Simulation summary

| formula | system | theory | remark | a_iso(⁹¹Zr) [MHz] |
|---|---|---|---|---|
| m-zirconium dioxide | Ti-F pair (Ti_Zr–F_O), charge 0, spin 1/2, on the O site with 3 Zr at a mean 2.09 Å, about C1 symmetry, nucleus: Zr with 7 O at 2.07 to 2.26 Å, 3.41 Å from the atom with the most spin | r2SCAN on HSE06 geometries | hardly checked against measurements for such a metal; the isotropic part is numerically unsure by about 3 MHz; the isotropic part lacks core polarization; in a test radical the isotropic part was over 25% off the all-electron value | -3.31 |